Calculated properties

[transition-state theory on HSE06-D3(BJ)//r2SCAN+rVV10 (no better than guessing on published processes)] Cu2O(100) representing native copper oxide (bridging OH density 5.6 nm⁻²) versus a-SiO2 (OH density 4.1 nm⁻²), initial uptake of tricarbonyl(trimethylenemethane)ruthenium after the inhibitor trimethoxy(propyl)silane (100 Pa; a full layer wherever it stays), partial pressure of the precursor: 10 Pa (remark: r2SCAN+rVV10 missed its lab check on sticking probabilities; first steps on ideal surfaces, not a film's selectivity; one patch of a glass that a learned potential made; the limits are for a further step that takes 1 s or no time; the reference surface relaxed to a lower form; the slab has a lower form; this approach missed its lab check on selectivity; uptake on oxidised Cu may be too low): lower end of the estimated range of log10 of the oxidised Cu versus SiO2 uptake-rate ratio at 150 °C = -7.8, lower end of the estimated range of log10 of the oxidised Cu versus SiO2 uptake-rate ratio at 250 °C = -8.4, lower end of the estimated range of log10 of the oxidised Cu versus SiO2 uptake-rate ratio at 350 °C = -7.6, upper limit of log10 of the uptake rate on oxidized Cu over that on SiO2 at 150 °C = -1.9, upper limit of log10 of the uptake rate on oxidized Cu over that on SiO2 at 250 °C = 0.8, upper limit of log10 of the uptake rate on oxidized Cu over that on SiO2 at 350 °C = 2.8